First-principles data

[RPBE//rev-vdW-DF2] the reaction CHOH* → COH* + H* on Si-terminated IrSi(011) (axes b < a < c): energy barrier for the surface reaction from the adsorbed initial state = 1.13 eV
[RPBE ΔSCF on r2SCAN+rVV10 geometries] bare Ru(0001) surface, O atom (in O2Ru; bonded to Ru) of reacted RuO4 (split into O2Ru (on Ru) and 2 × O (on Ru)), coverage 0.99 × 10¹⁴ cm⁻² (remark: not checked against measurements; other products may be lower): O 1s CLS vs. Ru-bonded O in gas-phase RuO4 (WF of the adsorbate-free surface added) = -4.93 eV
[DFT-HSE06] 4H-silicon carbide (P63mc, hexagonal), boron substituting for carbon neighboring interstitial oxygen, 4H polytype, charge 0, spin 1/2, on the hexagonal site of C, about Cs symmetry, nucleus: Si with 4 C at 1.88 to 1.89 Å, 4.66 Å from the atom with the most spin (remark: this charge is never the stable one): spin density integrated over the atom's Voronoi cell = 0.028 electrons, local s-channel spin population (PAW-sphere projection) = 0.004 electrons, p contribution to the site's PAW-sphere spin magnetisation = 0.012 electrons, d-orbital spin population in the atom's PAW sphere = 0.003 electrons
[RPBE//rev-vdW-DF2] dissociation of SiH2N(C(CH3)(NCH3))(CH3)* into Me-amd* and SiH2* on the Si-terminated (011) surface of MnP-type RhSi (axes b < a < c), Me-amd: N,N'-dimethylacetamidinate (remark: not checked against measurements): reaction energy E_rxn, non-interacting separate adsorbates = 0.10 eV